Simulation summary

crystal	symmetry	system	theory	remark	result	measured
NaCu2NbS4	Ama2	-	r2SCAN	-	calculated density 3.22 g/cc; formation energy with respect to competing phases 25 meV atom⁻¹; E$_{coh}$ per atom 4.27 eV atom⁻¹	-
zincblende ZnO	-	-	HSE06	-	theoretical E$_{gap}$ 2.38 eV	band gap 3.27 eV (zinc blende)
rhombohedral Mg$_2$TeS	R3m	-	r2SCAN+rVV10	-	lattice thermal conductivity along the most conductive direction at room temperature (BTE, r2SCAN) 12.80 W m-1 K-1	-
orthorhombic Rh$_5$Zr$_3$	Cmcm	-	r2SCAN, for the best-conducting or the mean polarisation	above a zero of ε1 at 0.37 eV that is too damped to count	lowest plasmon energy (best-conducting or mean polarization) 10.88 eV	-
orthorhombic Mg$_2$BaS$_3$	Immm	-	r2SCAN	-	incompressibility 58 GPa	-
monoclinic MoTa$_2$S$_6$	Cm	-	Ziman's formula (on r2SCAN's electron-phonon coupling, with PBEsol's spin-orbit correction)	-	phonon-limited TCR at room temperature (r2SCAN, including any SOC correction) 0.357 % per K	-
(211)-oriented double perovskite NbYbBa$_2$O$_6$ surface	-	-	r2SCAN	-	γ$_{surf}$ 1.34 J m-2	-
h-BN	-	-	r2SCAN+rVV10	-	incompressibility 145 GPa	bulk modulus 36.5 GPa (hexagonal (graphite-like), 300 K)
rhombohedral PtSr$_4$O$_6$	R-3c	temperature: 300, mass of: Pt, mass: 68.0	Boltzmann equation in r2SCAN, with Pt's mass set to 68	-	directionally averaged κ$_L$ at room temperature from the r2SCAN phonon BTE with one element's mass altered 3.67 W m-1 K-1; largest principal value of the r2SCAN BTE lattice thermal conductivity tensor at room temperature with the mass of one element artificially altered 4.30 W m-1 K-1; κ$_{lat}$ along the lowest-conductivity axis (T = 300 K, BTE, r²SCAN, mass of one atomic species changed) 3.36 W m-1 K-1; r2SCAN-BTE phonon thermal conductivity anisotropy factor (highest/lowest direction) at room temperature after changing the atomic mass of one element 1.28; isotopically pure average lattice thermal conductivity at room temperature (r2SCAN, BTE, one element's mass changed) 3.68 W m-1 K-1; r²SCAN BTE mode-averaged phonon linewidth normalized by frequency at room temperature with mass substitution on one element 1.84 %	-
Co2Te3O8	C2/c	element: Co	PBEsol+U+V	-	average linear-response Hubbard U 7.88 eV; linear-response inter-site V averaged over the ligands 0.96 eV; d-orbital contribution to the valence band maximum from PBEsol+U+V 6 %	-
monoclinic CrFeLa$_2$O$_6$	P2$_1$/c	-	r2SCAN+U	-	highest magnetic moment on any atom 3.93 μ_B; saturation magnetic polarisation J$_s$ 0.00 T; FM stabilisation energy against the most favourable competing order -110 meV per magnetic atom	-
orthorhombic Hf$_5$C$_4$N	Immm	-	Meep, on r2SCAN	-	wire-grid polarisation extinction ratio for 365 nm light 22.0 dB; 365 nm transmittance as a wire-grid polarizer 67 %	-
orthorhombic BeGeN$_2$	Pna2$_1$	-	r2SCAN+U	-	lattice thermal conductivity along the a axis at room temperature from the Boltzmann transport equation with r2SCAN+U 65.23 W m-1 K-1; κ$_{lat}$,b (300 K, BTE, r²SCAN+U) 68.83 W m-1 K-1; c-axis lattice thermal conductivity at room temperature from the Boltzmann transport equation with r2SCAN+U 67.67 W m-1 K-1; lattice thermal conductivity along the most conductive direction at room temperature (BTE, r2SCAN+U) 68.83 W m-1 K-1; MFP above which phonons contribute half of κ$_L$ at room temperature from the Boltzmann transport equation with r²SCAN+U 293.8 nm; directionally averaged isotopically pure lattice thermal conductivity κ$_{lat}$ at room temperature from the Boltzmann transport equation with r²SCAN+U 78.83 W m-1 K-1	-
(110)-oriented tetragonal BaRb$_4$F$_5$ surface	I4/m	-	r2SCAN	-	γ$_{surf}$ 0.14 J m-2	-
trigonal CrScBr$_6$	P-31c	-	r2SCAN+U+rVV10	-	modulus of rigidity 10 GPa; modulus of elasticity in tension 25 GPa	-
monoclinic SnHgCu$_2$Se$_3$S	Cm	-	HSE06	-	volume 24.1 Å³/atom	-
Hf2GeSi	Amm2	-	r2SCAN	-	heat of formation -0.76 eV atom⁻¹	-
(101)-oriented triclinic ZnCu$_2$SiTe$_3$S surface	P1	-	r2SCAN	-	γ$_{surf}$ 0.35 J m-2	-
tetragonal AlLa$_5$Te$_4$	I4/m	-	r2SCAN	-	calculated density 5.96 g/cc; formation energy with respect to competing phases 7 meV atom⁻¹; E$_{coh}$ per atom 4.79 eV atom⁻¹; density of states at the Fermi energy 0.45 per eV per atom	-
monoclinic MoSc$_3$N$_4$	P2/c	-	r2SCAN with the gap of HSE06, with independent particles	-	film extinction coefficient at 193 nm 1.71; Re(ñ) of the film at 193 nm 2.62	-
rhombohedral ZrMgO$_3$	R3c	-	DD-RSH-CAM with spin-orbit coupling	-	theoretical difference between the lowest direct and fundamental band gaps (E$_{dir}$ − E$_g$) in DD-RSH-CAM 0.00 eV	-
(041)-oriented orthorhombic ZrCuNaS$_3$ surface	Cmcm	-	r2SCAN	perhaps lowered by a distortion	γ$_{surf}$ 0.48 J m-2	-
rocksalt BiSc	Fm-3m	-	r2SCAN+rVV10	-	volume 26.8 Å³/atom	-
Ba2NdSbO6	R-3	-	r2SCAN+rVV10	-	calculated density 6.75 g/cc; formation energy with respect to competing phases -95 meV atom⁻¹	-